First-principles data

- supported Sn_3 cluster on θ-TaN(0001) terminated by a complete NH layer at the next N positions, minimum-energy configuration found, non-reacted with the surface: PBEsol (remark: the same calculation in r2SCAN+rVV10 missed its lab check; the program warned about an electronic state; an idealized termination) average binding energy per atom of the supported cluster, free-atom reference (positive = bound) 2.40 eV
- zinc-blende CdS in F-43m, Ba on Cd's site: HSE06 closest barium–sulfur distance, charge state +2 2.88 Å, distance of the Ba atom from the lattice site, charge +2 1.47 Å
- dried amorphous SiO2, with strained, exposed Si and 1.4 free OH per nm², reaction O-H* + WF6 → O-WF5* + HF (first ligand exchange), 1.45 nm² cell: RPBE//r²SCAN+rVV10 (remark: not checked against measurements; one patch of a glass that a learned potential made) E_rxn (non-interacting reactants to non-interacting products) 0.36 eV, reaction energy from isolated reactants to adsorbed products (before desorption) 0.33 eV, volatile by-product desorption energy 0.03 eV
- amorphous In-Ga-Zn oxide (In:Ga:Zn = 1:3:6), Ga atom (neighbours O at 1.79, 1.90, 1.91 and 1.94 Å; nearest metal Ga at 2.81 Å; 2.4 Å from the defect) at an O vacancy (charge +2; the missing O was bonded to 1 Ga and 2 Zn; nearest metals Zn at 1.8 Å, Ga at 2.4 Å, Zn at 2.5 Å, Zn at 2.7 Å and Ga at 2.8 Å): LAK ΔSCF on r²SCAN geometries (remark: not checked against measurements; a learned potential made the glass; includes a lasting rearrangement of the glass; without the cell's charged background, about 0.2 eV higher per unit of positive charge) gallium 2p core-level binding energy minus its mean value in the film without defects 0.68 eV
- baddeleyite-type hafnia, Sc-for-Hf substitution paired with a Ta-for-Hf substitution, ground-state configuration in each charge state: DD-r²SCAN (remark: the supercell may bias an open shell's anisotropy; not checked against measurements) minimum eigenvalue of the elastic dipole tensor P(q = +1), electron chemical potential at the VBM (positive for a defect that expands the host) -9.0 eV, elastic dipole tensor, middle principal component, q = +1, E_F at VBM, positive if the defect expands the lattice -3.4 eV, maximum eigenvalue of the elastic dipole tensor P_ij for q = +1 and E_F = E_VBM (positive = expansive) -2.0 eV
- OH/Si(111) (1 ML, atop), intact adsorbed HfCl4, adsorbed at a surface density of 0.87 × 10¹⁴ per cm²: r²SCAN on r²SCAN+rVV10 geometries (remark: an idealized termination) adsorbate-induced vacuum level shift relative to the adsorbate-free surface 1.35 eV
- sphalerite-type Zn0.67Mg0.33O with Ca occupying 8.33% of the cation sublattice, zero stress, one Zn28Mg16Ca4O48 special quasirandom structure (SQS): LDA (remark: not checked against measurements) cell length a 4.544 Å
- bare hexagonal La2O3(0001), etch step *OH + *OH → *O + H2O(g) (H2O forming from OH and a neighbouring OH; once the site has reacted with 2 HBr), 1.20 nm² cell: rev-vdW-DF2//r²SCAN+rVV10 (remark: not checked against measurements; the initial surface may have a lower form) ΔE for the reaction giving separated products 1.42 eV
- AlN (aluminum nitride), Zr-for-Al substitution paired with interstitial H, charge 0, Cs symmetry, local vibrational mode: the 2nd highest of 3: r2SCAN wave number within the harmonic approximation 1463 1/cm, wavenumber ν̃ in the harmonic approximation for ²H on the defect's H site 1058 1/cm
- Sb2Te3 (antimony(III) telluride), Te primary knock-on atom (PKA), tetradymite structure, recoil atom with 6 Sb bonds, 140-atom supercell at 0 K, r2SCAN+rVV10 equilibrium lattice, kicked along [0.09 0.91 -1 -0.23], 41° off the nearest bond, line of flight 0.9 Å from the Te atom 4.3 Å ahead, one trajectory, recoil energy 17.2 eV: r²SCAN molecular dynamics ΔE_pot at 7.4 fs (relative to the pristine crystal) 0.30 eV, ΔE_pot at 11.87 fs (relative to the pristine crystal) 0.80 eV, ΔE_pot at 16.41 fs (relative to the pristine crystal) 1.62 eV, ΔE_pot at 23.5 fs (relative to the pristine crystal) 3.45 eV, ΔE_pot at 36.8 fs (relative to the pristine crystal) 6.81 eV, ΔE_pot at 53.2 fs (relative to the pristine crystal) 7.11 eV
- gas-phase abstraction Sc(Me-amd)3 + H → Sc(CH3NC(CH2)NCH3)(Me-amd)2 + H2, Me-amd: N,N'-dimethylacetamidinate: r²SCAN-D4//ωB97X-D3(BJ) (remark: the same calculation in ωB97M-V missed its lab check on transition metals' reaction enthalpies) enthalpy of reaction at 298 K -46.3 kJ/mol
- Si2H6(ads) on (Co,Si)-terminated CoSi(100) (Si precoverage = 13.7 atoms/nm²), lateral cell area: 1.17 nm²: optB88-vdW//rev-vdW-DF2 (remark: the same calculation in rev-vdW-DF2 missed its lab check on clean surfaces; an adsorbed state may be short-lived; it may split as it lands; it binds differently on the clean surface) adsorption energy difference from the bare surface (positive if weaker) 1.57 eV
- 4H-SiC(0001), with one OH on each top Si atom, ordered monolayer of the silanetriol C6H7F9O3Si (O-H* + R-Si(OH)3 → O-Si(OH)2R* + H2O, R = 1H,1H,2H,2H-perfluorohexyl), 2.44 molecules/nm², 1 per cell: BEEF-vdW on rev-vdW-DF2 geometries (remark: not checked against measurements; on the hexagonally stacked one of this polytype's two terraces; the silanes aren't cross-linked) per-molecule reaction energy ΔE_r (from the uncoated surface and gaseous reactant, ΔE_r < 0 favorable) -0.68 eV
- Ar at the Σ3 (111)[1-10] symmetric tilt grain boundary in fcc Cu, one solute atom per 0.66 nm²: r2SCAN (remark: this method missed its lab check) E_seg,min (from a bulk Cu substitutional site, negative if bound) 0.05 eV
- borophosphosilicate glass with a 3:2:14 molar ratio of boron to phosphorus to silicon (model composition Si28B6P4O75), reaction Si-O + HBr → Si-Br + H-O of one molecule with one Si-O bond, site selected as typical, Si–O distance 1.62 Å, first shell of 4 O for the attacked Si and 2 Si for the leaving O, Si–O–Si = 142°: r²SCAN on r²SCAN+rVV10 geometries (remark: not checked against measurements; the glass is a bond-switching model) initial-state energy (molecule next to the bond) referenced to the free gas and the bare glass -0.23 eV
- initially bare diamond(100), with symmetric dimers (2×1), after adsorbing 7.9 O per nm², removal of one surface atom as CO2(g), 1.01 nm² cell: HSE06//r²SCAN+rVV10 (remark: not checked against measurements; a rebuilt layer, which a real surface needn't reach; an upper bound; r2SCAN+rVV10's magnetism here may be an artefact) ΔE_removal at the most favorable site found, with any ligands drawn from the surface 1.32 eV
- hydrogen interstitial (H_i) in a-In-Ga-Zn-O with In:Ga:Zn = 3:1:1, simulation cell of 168 atoms, sample ID 2, Fermi level at the conduction band bottom, energies vs. ½H2: HSE06 (remark: a learned potential made the glass; not checked against measurements) ΔE_f(q = -1) at the lowest-energy site, with q = -1 limited to the hydride 0.83 eV
- surface-hydroxylated m-ZrO2(-111) (4.5 OH_br/nm²), surface O atom (bonded to 3 Zr, and to Si of the adsorbate; 0.7 Å below the adsorbate-free surface's top heavy atom) beside intact adsorbed SiCl4, adsorbed at a surface density of 0.75 × 10¹⁴ per cm²: r²SCAN+rVV10 (remark: partly dissociated, with a bond stretched by over 18%; a bond of the surface opens) shortest O-Zr bond distance 2.28 Å, O-Zr bond length (max) 2.50 Å, r(O_surf–Si_ads) 1.74 Å
- wurtzite GaN in P63mc, Pd on Ga's site, charge 0, spin 3/2, about C3v symmetry, nucleus: Pd with 4 N at 2.09 Å, part of the defect and with the most spin: DD-PBE0 on HSE06 geometries spin density integrated over the atom's Voronoi cell 1.417 electrons
- the first transition state in the aqueous cleavage of the Ge-Si bond of GeH(SiH3)(OH)-SiH3 (a cluster model of SiGe) by OH⁻ with N(CH3)4⁺, 3 further explicit waters, etchant at 1 mol/L, its parts already together, direct path with no adduct; at this point: Ge-O forms and Ge-Si breaks: B3LYP-D4/C-PCM Ge–Si_LG distance (LG: leaving group) 3.615 Å, imaginary frequency (absolute value) 44 1/cm, length of the forming Ge–O bond 1.847 Å, entering group–reaction centre–leaving group angle 163 °
- activated complex in the gas-phase protolytic reaction between WO(OH)2F2 and H2O that yields WO(OH)3F and HF, via the spin-singlet route: ωB97X-D3(BJ) imaginary frequency ν‡ (absolute value) 426 1/cm, Hirshfeld group charge Q of the atoms originating from the first reactant -0.06 e
- reaction in water in which peracetic acid oxidizes the Si–Si bond of Si(OH)3–SiH(SiH3)2 (a molecular model of silicon), 1 M etchant, +3 explicit H2O, multi-step oxidation: ωB97M-V/SMD//B3LYP-D4 (remark: this method missed its lab check) gas-phase electronic term ΔE‡_gas of the Gibbs energy of activation at 25 °C -3.2 kJ/mol, implicit solvation term in ΔG‡ (25 °C) 5.5 kJ/mol, vibrational zero-point term in the activation Gibbs energy at T = 25 °C 7.5 kJ/mol, thermal enthalpy term ΔH‡_therm of the Gibbs energy of activation at 25 °C -1.8 kJ/mol, ΔG‡ − ΔH‡ at 25 °C (entropic term, −TΔS‡) 60.4 kJ/mol
- Y2Si2O7 in non-crystalline form, one Kr atom, at one cell's bottleneck, in a ring of 4 Y, 2 Si and 6 O atoms, centred 1.39 Å from the nearest atom of the undisturbed glass, closest contact Kr to O 2.71 Å: r²SCAN+rVV10 (remark: not checked against measurements; a learned potential made the glass; bonds of the glass change; a lower path may be missing) permeation barrier (highest point on the lowest-barrier path through the glass, relative to the free gas) 4.77 eV, energy barrier for diffusion along the easiest path through the glass (highest point minus lowest-energy site) 3.91 eV, zero-point contribution to the permeation barrier 0.02 eV
- a-Al2O3 functionalized with OH at 7.2 groups/nm², Si atom (bonded to 2 H and 2 N) of intact adsorbed SiH2(NEt2)2, adsorbed at a surface density of 0.45 × 10¹⁴ per cm²: r²SCAN+rVV10 (remark: one small patch, and a learned potential made the glass; the surface is metastable, as it has a lower form) shortest Si-H bond distance 1.47 Å, Si-H bond length (max) 1.48 Å, shortest Si-N bond distance 1.71 Å, Si-N bond length (max) 1.82 Å, vertical offset Δz from the highest non-H atom of the pre-adsorption surface 0.2 Å
- (V_As + H) near the interface of cation-terminated In0.5Ga0.5As(001) with overlying Al2O3, 7.9 Å inside In0.5Ga0.5As from interface 1, the cation-terminated top In0.5Ga0.5As (001) surface capped by Al2O3: HSE06 (remark: one site in one model; not checked against measurements) passivation energy referenced to molecular H2 (negative = exothermic, E_F at mid-gap of In0.5Ga0.5As) -0.06 eV
- process Sc(OAc)3(g) + e⁻ → Sc(OAc)2(g) + OAc⁺(g, rearranged) + 2e⁻: PBE0-D3(BJ)//ωB97X-D3(BJ) (remark: not checked against measurements) thermochemical reaction threshold ΔE(0 K) 13.39 eV
- O vacancy with 2 N in place of 2 O beside it near the interface of amorphous SiO2 on amorphous InGaZnO4, distance from interface 1 into the amorphous InGaZnO4: 0.8 Å: HISS (remark: one site in one model; a lower structure may be missing; involves a charge at which two N have bonded as N2 or its anion; includes a wider rearrangement of the stack; an unsure charge correction; not checked against measurements) passivation reaction energy (negative if exothermic) exchanging atoms with N2 molecules and O2 molecules, Fermi level at mid-gap of amorphous InGaZnO4 4.94 eV
- layered hexagonal (held flat) AlN with Zn on 8.33% of the cation sites and Ti on 8.33% of the cation sites, clamped to the wurtzite phase's (0001) plane at +3% biaxial strain, one quasi-random Al40Zn4Ti4N48 cell: PBEsol (remark: not checked against measurements) energy difference from the wurtzite film, E − E_film(wurtzite) 131.8 meV per formula unit
- interstitial O near the interface of amorphous HfO2 on amorphous In3GaZn2O8, 4.3 Å into the amorphous In3GaZn2O8 from interface 2, bonded to 2 In + 2 Zn at charge +2, bonded to 3 In + 1 Zn at charge -2, Fermi level at the VBM of amorphous In3GaZn2O8, against O2 molecules: HISS (remark: one site in one model; includes a wider rearrangement of the stack; not converged with the cell's size; not checked against measurements) defect formation energy E_f for q = -1 3.35 eV, defect formation energy E_f for q = -2 4.64 eV
- wurtzite Al0.67Sc0.33N(0001) capacitor with short-circuited W(110) electrodes, 8 cation planes thick, ordered alloy with zigzag chains of the rarer cation, bcc W strained to fit the film, abrupt single-domain model, polarized from bottom to top, with one N moved from the film's outermost layer into the electrode at the bottom interface, one per 83 Å², neutral cell: RPBE on r²SCAN+rVV10 geometries (remark: not checked against measurements) N transfer energy from the film into the electrode 2.18 eV
- bulk BP (F-43m) in which 1.56% of the phosphorus sites are occupied by selenium (impurity density 6.7×10²⁰ cm⁻³), periodic neutral impurities, r2SCAN lattice of the undoped host, spin-orbit coupling neglected: TASK on r²SCAN geometries (remark: the same calculation in HSE06 missed its lab check) E_F − E_V 1.656 eV, conduction-electron optical mass m_opt 0.358 m_e, intraband plasma frequency 1.61 eV
- ordered Hf0.5Zr0.5O2 in No. 7, La-for-Zr substitution paired with a N-for-O substitution, polar orthorhombic phase, alternating Hf/Zr (001) layers, charge state 0, O site coordinated by 2 Zr (2.04–2.16 Å) and 1 Hf (2.13 Å): r2SCAN (remark: such values missed their lab check, which had only other elements; the frozen core may make Hf's shifts 10 to 20% too large) initial-state chemical shift of the hafnium 4f binding energy for one atom 2.7 Å from the centre of the defect, referenced to the perfect lattice -0.18 eV, initial-state chemical shift of the hafnium 4f binding energy for one atom 5.0 Å from the centre of the defect, referenced to the perfect lattice 0.32 eV